Computed values

At the ωB97X-D3(BJ) level, the transition state of the gas-phase protolysis Ru(C2H5)Cp(CO)2 + PH3 → Ru(C2H5)(PH2)(CO)2 + CpH (reaction path with 2S+1 = 1) shows a d(Ru–C) of the breaking bond of 2.50 Å, a Mayer bond order of the breaking Ru–C bond of 0.73, a d(H–P) of the breaking bond of 1.75 Å, a Mayer bond order of the breaking H–P bond of 0.43, a length of the forming Ru–P bond of 2.35 Å and a MBO of the forming Ru–P bond of 0.82.